{"formula": "Sc2MoRh5B2", "sg": "P4/mbm", "xc": "r2SCAN", "density of electronic states at εF [per eV per atom]": 0.62}
{"formula": "Ga2Zn4Ba3", "sg": "C2/m", "xc": "r2SCAN", "density of electronic states at εF [per eV per atom]": 0.80}
{"formula": "MnCrS4", "sg": "C2/m", "xc": "r2SCAN+rVV10", "density of electronic states at εF [per eV per atom]": 0.36}
{"formula": "GaIrCa2", "sg": "R3m", "xc": "r2SCAN+rVV10", "density of electronic states at εF [per eV per atom]": 0.65}